DFT results

Compound, System, Functional, Shortest nonbonded distance from adsorbate C to surface O [Å]
hexafluorobutadiene adsorbed on α-quartz SiO2(0001) with 9.7 geminal silanols per nm², "coverage 0.70 per nm², intact", r2SCAN+rVV10, 2.91